Calculated properties

At the r²SCAN level, ZnNa$_{2}$O$_{2}$ (P2$_{1}$/c, #14) shows a theoretical least direct gap of 2.05 eV. At the r2SCAN+rVV10 level, Na2MgGeS4 (Pc) shows a theoretical least direct gap of 3.13 eV. According to HSE06, KH$_{4}$Cl$_{5}$ (I$\bar{4}$2m, #121) has a theoretical least direct gap of 6.97 eV. At the HSE06 level, diaspore (AlO(OH)) (Pnma) shows a theoretical least direct gap of 7.68 eV. According to r²SCAN, LiLuMgN2 (P3m1) has a theoretical least direct gap of 2.48 eV. At the HSE06 level, Ca3Rh2O6 (C2/m) shows a theoretical least direct gap of 3.46 eV. At the HSE06 level, NaNbSi2O7·3H2O (Cc) shows a theoretical least direct gap of 5.43 eV. According to HSE06, monoclinic silver thiocyanate has a theoretical least direct gap of 3.74 eV. At the HSE06 level, IrTiP (F$\bar{4}$3m, #216) shows a theoretical least direct gap of 2.15 eV. According to HSE06, Ca3Sn4Te7 (R3) has a theoretical least direct gap of 1.51 eV. According to HSE06, PdK$_{3}$F$_{5}$ (Pnma, #62) has a theoretical least direct gap of 3.72 eV. At the HSE06 level, LiMoO2(AsO4) (Pna21) shows a theoretical least direct gap of 4.42 eV. At the r²SCAN level, lithium thioantimonite (R3m, #160) shows a theoretical least direct gap of 3.13 eV. According to HSE06, thallium bismuth selenide (R$\bar{3}$m, #166) has a theoretical least direct gap of 0.50 eV. According to r2SCAN+rVV10, Cd$_{2}$CuI$_{5}$ (P2$_{1}$/m, #11) has a theoretical least direct gap of 1.70 eV. At the HSE06 level, ZnNaRbTe$_{2}$ (Cccm, #66) shows a theoretical least direct gap of 2.74 eV. At the HSE06 level, scandium tantalate (I4$_{1}$md, #109) shows a theoretical least direct gap of 5.12 eV. At the HSE06 level, Pb$_{2}$IBr$_{2}$Cl (Pmc2$_{1}$, #26) shows a theoretical least direct gap of 3.46 eV. According to HSE06, NbTlOF$_{4}$ (Pmna, #53) has a theoretical least direct gap of 4.40 eV and a theoretical band gap with spin-orbit coupling of 4.06 eV. At the HSE06 level, orthorhombic distrontium silicide shows a theoretical least direct gap of 0.79 eV. According to HSE06, WB$_{2}$Se$_{3}$S (Cm, #8) has a theoretical least direct gap of 1.98 eV. According to HSE06, CuBaSbSe$_{3}$ (P2$_{1}$/m, #11) has a theoretical least direct gap of 1.37 eV and a density of 5.67 g/cm³. According to HSE06, RbK3Te4 (P-6m2) has a theoretical least direct gap of 1.00 eV. At the r²SCAN level, RbCd(NO2)3 (C2) shows a theoretical least direct gap of 2.67 eV.